With DFT-HSE06, we obtain for AlNbO₄ [P-42₁m, no. 113] a theoretical smallest direct gap of 4.400 eV.
Calculations on As₂FePdSe₂ [P2₁, no. 4] with DFT (LDA) yield a theoretical smallest direct gap of 0.429 eV.
Calculations on galena (PbS) with GW (G0W0@PBE) yield a theoretical smallest direct gap of 0.846 eV. Measurements on it find a smallest direct gap of 0.41 eV (rocksalt, 300 K, direct).
With DFT-PBE, we obtain for KLaO₆Ti₂ [Amm2, no. 38] a theoretical smallest direct gap of 2.487 eV.
Calculations on CaO₆PbTi₂ [Pmm2, no. 25] with DFT-PBEsol yield a theoretical smallest direct gap of 2.585 eV.
With DFT-HSE06, we obtain for K2TaNbO6 [R3m] (-1.5% biaxial strain in the (0001) plane) a theoretical smallest direct gap of 3.539 eV.
With r2SCAN+rVV10, we obtain for MoSe₂Te₂W [P3m1, no. 156] (+2.25% equibiaxial strain in (0001), other strain components zero) a theoretical smallest direct gap of 0.339 eV.
Calculations on AlIn₂P₂Sb [Imm2, no. 44] with DFT-PBE yield a theoretical smallest direct gap of 0.166 eV.